Calculated properties

| Compound | Symmetry | Theory | Remark | Result | expt. |
|---|---|---|---|---|---|
| C2 Pr2 S1 | C2/c | r2SCAN+rVV10 | - | energy of formation -1.14 eV per atom | - |
| YNi2Ga | P63/mmc | r2SCAN+rVV10 | - | density 7.12 g/cm³; energy above competing phases 17 meV/atom; cohesive energy 4.85 eV/atom; states at Fermi level 0.53 per eV per atom | - |
| Al4 Ni15 V1 | P4/mmm | r2SCAN, from the Fermi surface | - | mean plasma frequency 2.44 eV | - |
| Mg1 Na2 O4 Si1 | Pc | r2SCAN | - | net moment 0.00 μB per atom | - |
| Sb3 Sc4 Se1 | Cmmm | PBEsol | - | bulk modulus 75 GPa | - |
| Ag5 Cl5 Hg4 P8(001) surface | C2/m | r2SCAN | - | ionization potential 6.27 eV | - |
| rhombohedral KNbO3 | R3m | r2SCAN+rVV10 | - | density 4.65 g/cm³; energy above competing phases -90 meV/atom; cohesive energy 6.08 eV/atom | KNbO3 (distorted perovskite, Amm2): density = 4.62 g/cm³ |
| Al1 O4 Ta1(010) surface | Pbcn | band alignment in G0W0 (on r2SCAN's bands) | about 1.0 eV more on a face of like energy | ionisation energy by G0W0 8.31 eV; electron affinity by G0W0 at the most stable face 2.77 eV | - |